Computed values

## alpha-Al2O3, chlorine–lanthanum defect pair (Cl_O–La_Al), charge 0, spin 1/2, about C1 symmetry, nucleus: Cl with 3 Al at 2.13 to 2.25 Å and 1 La at 2.61 Å, part of the defect, 2.61 Å from the atom with the most spin
HSE06 results
remark: this charge is never the stable one; the isotropic part lacks core polarization; in a test radical the isotropic part was over 25% off the all-electron value
isotropic hyperfine parameter A_iso of chlorine-35: -2.15 MHz
b(³⁵Cl) (with A∥ = a + 2b): -0.64 MHz

## 4H-SiC (space group P63mc), Cl on C's site next to N on C's site, 4H polytype, charge +1, spin 1/2, on the hexagonal site of C and the hexagonal site of C, about C1 symmetry, nucleus: Cl with 3 Si at 2.21 to 2.43 Å, part of the defect, 2.43 Å from the atom with the most spin
HSE06 results
remark: the isotropic part lacks core polarization; in a test radical the isotropic part was over 25% off the all-electron value
isotropic hyperfine parameter A_iso of chlorine-35: 49.7 MHz
b(³⁵Cl) (with A∥ = a + 2b): 2.00 MHz

## monoclinic ZrO2 (space group P21/c), calcium–chlorine defect pair (Ca_Zr–Cl_O), charge 0, spin 1/2, on the O site with 3 Zr at a mean 2.09 Å, about C1 symmetry, nucleus: Cl with 3 O at 2.43 to 2.68 Å, 3 Zr at 2.48 to 2.87 Å and 1 Ca at 2.59 Å, part of the defect, 2.43 Å from the atom with the most spin
r2SCAN on HSE06 geometries results
remark: this charge is never the stable one; the isotropic part lacks core polarization; in a test radical the isotropic part was over 25% off the all-electron value
isotropic hyperfine parameter A_iso of chlorine-35: 57.9 MHz
b(³⁵Cl) (with A∥ = a + 2b): 29.0 MHz